Within transition-state theory on r²SCAN+rVV10 (no better than guessing on published processes), the initial uptake of MoO2Cl2 after the inhibitor (dimethylamino)trimethylsilane (100 Pa; a full layer wherever it stays) on bare Mo(110) versus 4H-SiC(0001), with one H on each top Si atom (precursor at 10 Pa) (remark: this method missed its lab check on sticking probabilities; first steps on ideal surfaces, not a film's selectivity; this approach missed its lab check on selectivity; uptake on Mo(110) may be too high) is found to have a log10 of the uptake rate on Mo(110) over that on H-terminated SiC (250 °C) of 13.3.